Bi2FInO4 (space group C2/m, No. 12), (001) plane strained biaxially by -1.6% by r²SCAN => d_max from O to its first coordination shell 2.519 Å, strain along the (001) plane normal 1.241 %
C6H6N2O2Te (space group P-1, No. 2), (001) plane strained biaxially by -2% by r2SCAN+D3(BJ) => d_max from O to its first coordination shell 1.249 Å
AgO8P2Rh (space group C2/m, No. 12), (001) plane strained biaxially by +1% by r²SCAN => d_max from O to its first coordination shell 1.567 Å, strain along the (001) plane normal -0.874 %
lanthanum iridium oxide (La4IrO7) (space group C2/m, No. 12), under 4 GPa pressure by r²SCAN => d_max from O to its first coordination shell 2.505 Å, ΔV/V0 -3.059 %
O2Se (space group P2_12_12_1, No. 19), under 3 GPa pressure by HSE06+D3 => d_max from O to its first coordination shell 1.839 Å, ΔV/V0 -11.29 %
Ba2HfOS3 (space group Immm, No. 71), (001) plane strained biaxially by -0.5% by HSE06 => d_max from O to its first coordination shell 2.047 Å, strain along the (001) plane normal 0.243 %
N-Nb2O5, (001) plane strained biaxially by -2% by HSE06 (remark: doubtful: the result may have an error that comes from the set-up or the analysis) => d_max from O to its first coordination shell 1.977 Å
F2O9Pb2Ti4 (space group C2/m, No. 12), (010) plane strained biaxially by -1% by r²SCAN => d_max from O to its first coordination shell 2.053 Å, strain along the (010) plane normal 0.710 %
barium lead titanium oxide (BaPbTi2O6) (space group Amm2, No. 38), uniaxial [010] strain of +1.6% by r²SCAN => d_max from O to its first coordination shell 1.987 Å, strain averaged over the two transverse directions -0.204 %
weberite-type La3NbO7 (space group Pnma, No. 62) by r²SCAN => d_max from O to its first coordination shell 2.459 Å
Ba2Ru3O8 (space group C2/m), -3.6% biaxial strain in the (001) plane by r²SCAN => d_max from O to its first coordination shell 2.101 Å, strain along the (001) plane normal 4.267 %
C6N6O3 (space group P2_1, No. 4), (001) plane strained biaxially by +1.5% by r2SCAN+D3(BJ) => d_max from O to its first coordination shell 1.384 Å
SrAl2O4 (space group P21), -0.5% biaxial strain in the (010) plane by r²SCAN => d_max from O to its first coordination shell 1.769 Å, strain along the (010) plane normal 0.394 %
strontium copper oxide (Sr2Cu3O5) (space group Immm, No. 71), (001) plane strained biaxially by -0.75% by r²SCAN => d_max from O to its first coordination shell 2.145 Å, strain along the (001) plane normal 0.665 %
bismuth niobium oxide (BiNbO4) (space group P-1, No. 2), (010) plane strained biaxially by -0.5% by r²SCAN => d_max from O to its first coordination shell 2.362 Å, strain along the (010) plane normal 0.365 %
niobium molybdenum oxide (Nb2MoO8) (space group Cmm2, No. 35), (001) plane strained biaxially by +3% by HSE06 => d_max from O to its first coordination shell 2.283 Å, strain along the (001) plane normal -1.163 %